Calculated properties

With r²SCAN, we obtain for LiPd2CuH in P4/mmm a density of 8.27 g/cm³, an energy above competing phases of 8 meV/atom, a cohesive energy of 3.49 eV/atom and a states at Fermi level of 0.26 per eV per atom. With r²SCAN, we obtain for CaIn₂Sn in P4/mmm a density of 6.19 g/cm³, an energy above competing phases of 38 meV/atom, a cohesive energy of 2.94 eV/atom and a states at Fermi level of 0.44 per eV per atom. Calculations on B₂CaPt₃ in P6/mmm with r²SCAN yield a density of 12.81 g/cm³, an energy above competing phases of 105 meV/atom, a cohesive energy of 5.85 eV/atom and a states at Fermi level of 0.29 per eV per atom. Calculations on CsO₂Y in P6₃mc with r²SCAN yield a density of 5.67 g/cm³ and a cohesive energy of 5.48 eV/atom. Calculations on κ-Na₂O₅Si₂ with r²SCAN yield a density of 2.60 g/cm³, an energy above competing phases of -9 meV/atom and a cohesive energy of 5.58 eV/atom. As measured, Na2O5Si2 (natrosilite (β), P21/c) has a density of 2.48 g/cm³ (measured specific gravity). Calculations on Ge₁₂LaPt₄ in Im-3 with r²SCAN yield a density of 9.16 g/cm³, an energy above competing phases of 10 meV/atom, a cohesive energy of 4.72 eV/atom and a states at Fermi level of 0.59 per eV per atom. Calculations on B₄NbScTi₂ in Pmm2 with r²SCAN yield a density of 5.01 g/cm³, an energy above competing phases of 85 meV/atom, a cohesive energy of 6.35 eV/atom and a states at Fermi level of 0.35 per eV per atom. With GGA-PBEsol, we obtain for CInLu₂ in P6₃/mmc a density of 9.73 g/cm³ and a states at Fermi level of 0.56 per eV per atom.